Calculated properties

[DFT-r2SCAN] InGaZnO4 in the amorphous phase, O atom (bonded to 2 Ga and 1 Zn; 3.20 Å from the defect) at an O vacancy (charge 0; the missing O was bonded to 1 Ga and 2 Zn; nearest metals Zn at 1.8 Å, Zn at 2.4 Å, Ga at 3.5 Å, Zn at 3.6 Å and Zn at 3.6 Å) (remark: not checked against measurements; a learned potential made the glass; it may ionize in a larger cell; includes a lasting rearrangement of the glass; with the core hole its sign may differ): initial-state O 1s binding-energy shift (relative to its element's mean in the defect-free film) = -0.04 eV, initial-state O 1s binding-energy shift (relative to the same atom without the defect) = -0.13 eV